Computed values

## W_Ru defect at the Σ9 (221)[1-10] symmetric tilt GB in CsCl-type RuAl, 1.25 solute atoms per nm²
r2SCAN results
remark: not checked against measurements
energy of segregation from the same kind of site in bulk RuAl to the most stable site (negative if bound): -1.06 eV